Calculated properties

LiTlReCl6 (P-31c) | r²SCAN+rVV10 | in-plane electron effective mass m*ab 8.0 m₀ | electron mass parallel to the c-axis 7.3 m₀
Sm3AgSiS7 (P6_3) | DFT-r2SCAN | in-plane electron effective mass m*ab 1.4 m₀ | electron mass parallel to the c-axis 0.61 m₀